Computed values

## Ca$_{6}$Ge$_{3}$SiSr$_{2}$ in Pm
PBEsol results
mean electron effective mass: 0.19 m_e

## F$_{4}$H$_{2}$K$_{3}$Sc in C2/m
r²SCAN+rVV10 results
remark: doubtful
mean electron effective mass: 6.93 m_e

## As$_{4}$GeSnZn$_{2}$ in I-4
HSE06 results
mean electron effective mass: 0.05 m_e

## Al$_{2}$Li$_{2}$S$_{3}$Se in C2
revTPSS results
mean electron effective mass: 0.42 m_e

## Se$_{2}$Te in C2, sheet, layer number N = 1
HISS results
mean electron effective mass: 0.41 m_e

## BiBrCaSe$_{2}$ in C2/m
r2SCAN results
mean electron effective mass: 0.32 m_e

## F$_{6}$GaNiTl in P312
r²SCAN+rVV10 results
mean electron effective mass: 3.91 m_e

## CuC4NH3I in P-1
rev-vdW-DF2 results
mean electron effective mass: 1.95 m_e